With r2SCAN, we obtain for CaAl2Si2-type BaMg<sub>2</sub>As<sub>2</sub> [P-3m1, trigonal] a net spin moment of 0.00 μB/atom.

Calculations on Sc<sub>7</sub>Ni<sub>2</sub>Te<sub>2</sub> [Imm2, orthorhombic] with r2SCAN (remark: the magnetic order is undecided) yield a net spin moment of 0.06 μB/atom.

Calculations on TiV<sub>2</sub> [I4/mmm, tetragonal] with r2SCAN yield a net spin moment of 0.00 μB/atom.

Calculations on MgRh<sub>2</sub>Sn [Fm-3m, cubic] with r2SCAN yield a net spin moment of 0.00 μB/atom.

With r2SCAN, we obtain for TcNi [P4/mmm, tetragonal] a net spin moment of 0.28 μB/atom.

Calculations on B₃CuLi₃O₇ [P1̄] with r2SCAN yield a net spin moment of 0.00 μB/atom.

Calculations on Cu₂HgSnTe₃Se [Cm] with HSEsol yield a net spin moment of 0.00 μB/atom.

Calculations on FeNiPt<sub>6</sub> [P4/mmm, tetragonal] with r2SCAN yield a net spin moment of 0.77 μB/atom.